Computed values

When PH$_{3}$* on the Ni-terminated δ-Ni$_{2}$Si(100) surface (axes b < a < c) is calculated with detailed balance with unit sticking on rev-vdW-DF2 (remark: this method missed its lab check on binding energies), the log10 of the desorption rate constant in s⁻¹ at 200 °C is 0.1, the log10 of the desorption rate constant in s⁻¹ at 300 °C is 2.7 and the log10 of the desorption rate constant in s⁻¹ at 400 °C is 4.5.
When CH$_{3}$C(CH$_{3}$)NH adsorbed on the Mo(111) surface is calculated with detailed balance with unit sticking on rev-vdW-DF2 (remark: this method missed its lab check on binding energies), the log10 of the desorption rate constant in s⁻¹ at 200 °C is -4.1, the log10 of the desorption rate constant in s⁻¹ at 300 °C is -0.2 and the log10 of the desorption rate constant in s⁻¹ at 400 °C is 2.5.
When SiH$_{3}$N(CH$_{3}$)$_{2}$ adsorbed on the (131) surface of C54-phase TiSi$_{2}$ with mixed Si/Ti termination (lattice parameters a < b < c) is calculated with detailed balance with unit sticking on RPBE//rev-vdW-DF2 (remark: the same calculation in rev-vdW-DF2 missed its lab check on binding energies; some starts fell apart, so it may be short-lived), the log10 of the desorption rate constant in s⁻¹ at 200 °C is 12.0, the log10 of the desorption rate constant in s⁻¹ at 300 °C is 13.1 and the log10 of the desorption rate constant in s⁻¹ at 400 °C is 13.8.
We ran detailed balance with unit sticking on rev-vdW-DF2 on CH$_{3}$C(CH$_{2}$)CH$_{3}$* on the Si-terminated hexagonal MoSi$_{2}$(10$\bar{1}$1) surface (remark: this method missed its lab check on binding energies) and found that its log10 of the desorption rate constant in s⁻¹ at 200 °C is 4.6, its log10 of the desorption rate constant in s⁻¹ at 300 °C is 6.9 and its log10 of the desorption rate constant in s⁻¹ at 400 °C is 8.5.
When O$_{2}$ adsorbed on the Si-terminated HfSi(210) surface (b < c < a) is calculated with detailed balance with unit sticking on r2SCAN+rVV10//rev-vdW-DF2 (remark: the same calculation in rev-vdW-DF2 missed its lab check on binding energies; some starts fell apart, so it may be short-lived), the log10 of the desorption rate constant in s⁻¹ at 200 °C is -12.6, the log10 of the desorption rate constant in s⁻¹ at 300 °C is -7.6 and the log10 of the desorption rate constant in s⁻¹ at 400 °C is -4.2.
When AlCl3(ads) on IrAl(110) with Al/Ir termination is calculated with detailed balance with unit sticking on r2SCAN+rVV10//rev-vdW-DF2 (remark: the same calculation in rev-vdW-DF2 missed its lab check on binding energies), the log10 of the desorption rate constant in s⁻¹ at 200 °C is -7.0, the log10 of the desorption rate constant in s⁻¹ at 300 °C is -2.9 and the log10 of the desorption rate constant in s⁻¹ at 400 °C is -0.1.
We ran detailed balance with unit sticking on r2SCAN+rVV10//rev-vdW-DF2 on AlF$_{2}$I/γ-TiAl(110) (Al-terminated) (remark: the same calculation in rev-vdW-DF2 missed its lab check on binding energies; the slab's lower magnetic state isn't used) and found that its log10 of the desorption rate constant in s⁻¹ at 200 °C is -8.8, its log10 of the desorption rate constant in s⁻¹ at 300 °C is -4.2 and its log10 of the desorption rate constant in s⁻¹ at 400 °C is -1.1.
When SiHI3 adsorbed on Si-terminated CoSi2(111) is calculated with detailed balance with unit sticking on r2SCAN+rVV10//rev-vdW-DF2 (remark: the same calculation in rev-vdW-DF2 missed its lab check on binding energies), the log10 of the desorption rate constant in s⁻¹ at 200 °C is 10.9, the log10 of the desorption rate constant in s⁻¹ at 300 °C is 12.0 and the log10 of the desorption rate constant in s⁻¹ at 400 °C is 12.7.
When CH3F adsorbed on Si-terminated PtSi(011) (axes b < a < c) is calculated with detailed balance with unit sticking on optB88-vdW//rev-vdW-DF2 (remark: the same calculation in rev-vdW-DF2 missed its lab check on binding energies), the log10 of the desorption rate constant in s⁻¹ at 200 °C is 11.6, the log10 of the desorption rate constant in s⁻¹ at 300 °C is 11.9 and the log10 of the desorption rate constant in s⁻¹ at 400 °C is 12.0.
We ran detailed balance with unit sticking on rev-vdW-DF2 on AlCpCl2 adsorbed on Al/Ni-terminated NiAl(110) (remark: this method missed its lab check on binding energies) and found that its log10 of the desorption rate constant in s⁻¹ at 200 °C is 0.0, its log10 of the desorption rate constant in s⁻¹ at 300 °C is 2.9 and its log10 of the desorption rate constant in s⁻¹ at 400 °C is 5.0.
We ran detailed balance with unit sticking on rev-vdW-DF2 on RhF5 adsorbed on Rh(111) (remark: this method missed its lab check on binding energies) and found that its log10 of the desorption rate constant in s⁻¹ at 200 °C is -31.2, its log10 of the desorption rate constant in s⁻¹ at 300 °C is -22.6 and its log10 of the desorption rate constant in s⁻¹ at 400 °C is -16.6.
When Al(N(CH$_{3}$)$_{2}$)Br$_{2}$ on the Al/Sc-terminated Al$_{3}$Sc(111) surface is calculated with detailed balance with unit sticking on RPBE//rev-vdW-DF2 (remark: the same calculation in rev-vdW-DF2 missed its lab check on binding energies), the log10 of the desorption rate constant in s⁻¹ at 200 °C is 10.7, the log10 of the desorption rate constant in s⁻¹ at 300 °C is 12.0 and the log10 of the desorption rate constant in s⁻¹ at 400 °C is 12.9.
When CH3OH adsorbed on Si-terminated tetragonal WSi2(112) is calculated with detailed balance with unit sticking on rev-vdW-DF2 (remark: this method missed its lab check on binding energies), the log10 of the desorption rate constant in s⁻¹ at 200 °C is 9.3, the log10 of the desorption rate constant in s⁻¹ at 300 °C is 10.4 and the log10 of the desorption rate constant in s⁻¹ at 400 °C is 11.2.
We ran detailed balance with unit sticking on r2SCAN+rVV10//rev-vdW-DF2 on atomic chlorine adsorbed on copper (111) (remark: the same calculation in rev-vdW-DF2 missed its lab check on binding energies) and found that its log10 of the desorption rate constant in s⁻¹ at 200 °C is -24.4, its log10 of the desorption rate constant in s⁻¹ at 300 °C is -17.7 and its log10 of the desorption rate constant in s⁻¹ at 400 °C is -12.9.
When CF$_{2}$CO adsorbed on the Ir(211) surface is calculated with detailed balance with unit sticking on r2SCAN+rVV10//rev-vdW-DF2 (remark: the same calculation in rev-vdW-DF2 missed its lab check on binding energies), the log10 of the desorption rate constant in s⁻¹ at 200 °C is -22.9, the log10 of the desorption rate constant in s⁻¹ at 300 °C is -15.6 and the log10 of the desorption rate constant in s⁻¹ at 400 °C is -10.4.
We ran detailed balance with unit sticking on r2SCAN+rVV10//rev-vdW-DF2 on CH$_{3}$CH$_{2}$CH$_{3}$/TaSi$_{2}$(10$\bar{1}$2) (Si-terminated) (remark: the same calculation in rev-vdW-DF2 missed its lab check on binding energies) and found that its log10 of the desorption rate constant in s⁻¹ at 200 °C is 11.8, its log10 of the desorption rate constant in s⁻¹ at 300 °C is 12.2 and its log10 of the desorption rate constant in s⁻¹ at 400 °C is 12.5.
We ran detailed balance with unit sticking on rev-vdW-DF2 on MoCl5 adsorbed on Mo/N-terminated β-Mo2N(001) (remark: this method missed its lab check on binding energies) and found that its log10 of the desorption rate constant in s⁻¹ at 200 °C is -51.6, its log10 of the desorption rate constant in s⁻¹ at 300 °C is -39.3 and its log10 of the desorption rate constant in s⁻¹ at 400 °C is -30.7.
When the cyclic surface species cyclo[CH$_{2}$CH$_{2}$CH$_{2}$CH$_{2}$CH$_{2}$] on the mixed nitrogen/titanium-terminated TiN(100) face is calculated with detailed balance with unit sticking on rev-vdW-DF2 (remark: this method missed its lab check on binding energies), the log10 of the desorption rate constant in s⁻¹ at 200 °C is 11.5, the log10 of the desorption rate constant in s⁻¹ at 300 °C is 12.2 and the log10 of the desorption rate constant in s⁻¹ at 400 °C is 12.6.
We ran detailed balance with unit sticking on r2SCAN+rVV10//rev-vdW-DF2 on CH3Cl adsorbed on Ru/Si-terminated CsCl-type RuSi(110) (remark: the same calculation in rev-vdW-DF2 missed its lab check on binding energies) and found that its log10 of the desorption rate constant in s⁻¹ at 200 °C is 9.6, its log10 of the desorption rate constant in s⁻¹ at 300 °C is 10.5 and its log10 of the desorption rate constant in s⁻¹ at 400 °C is 11.1.
When CO/NiSi$_{2}$(111) (Si-terminated) is calculated with detailed balance with unit sticking on r2SCAN+rVV10//rev-vdW-DF2 (remark: the same calculation in rev-vdW-DF2 missed its lab check on binding energies), the log10 of the desorption rate constant in s⁻¹ at 200 °C is 12.6, the log10 of the desorption rate constant in s⁻¹ at 300 °C is 13.0 and the log10 of the desorption rate constant in s⁻¹ at 400 °C is 13.3.
When PtF$_{5}$ adsorbed on the Pt(111) surface is calculated with detailed balance with unit sticking on r2SCAN+rVV10//rev-vdW-DF2 (remark: the same calculation in rev-vdW-DF2 missed its lab check on binding energies), the log10 of the desorption rate constant in s⁻¹ at 200 °C is -26.5, the log10 of the desorption rate constant in s⁻¹ at 300 °C is -18.8 and the log10 of the desorption rate constant in s⁻¹ at 400 °C is -13.4.
When cyclo[C(CH2CH3)CH2CH2CHCHCH] adsorbed on Ru(10-15) is calculated with detailed balance with unit sticking on rev-vdW-DF2 (remark: this method missed its lab check on binding energies), the log10 of the desorption rate constant in s⁻¹ at 200 °C is -15.2, the log10 of the desorption rate constant in s⁻¹ at 300 °C is -9.3 and the log10 of the desorption rate constant in s⁻¹ at 400 °C is -5.2.
When CH$_{3}$CHNCH$_{3}$ on the Sc/Si-terminated ScSi(010) surface (c < a < b setting) is calculated with detailed balance with unit sticking on optB88-vdW//rev-vdW-DF2 (remark: the same calculation in rev-vdW-DF2 missed its lab check on binding energies; the program warned about an electronic state), the log10 of the desorption rate constant in s⁻¹ at 200 °C is -0.2, the log10 of the desorption rate constant in s⁻¹ at 300 °C is 2.9 and the log10 of the desorption rate constant in s⁻¹ at 400 °C is 5.0.
When adsorbed Si(CH$_{3}$)$_{3}$(N(CH$_{3}$)$_{2}$) on W(110) is calculated with detailed balance with unit sticking on r2SCAN+rVV10//rev-vdW-DF2 (remark: the same calculation in rev-vdW-DF2 missed its lab check on binding energies), the log10 of the desorption rate constant in s⁻¹ at 200 °C is 4.3, the log10 of the desorption rate constant in s⁻¹ at 300 °C is 6.8 and the log10 of the desorption rate constant in s⁻¹ at 400 °C is 8.5.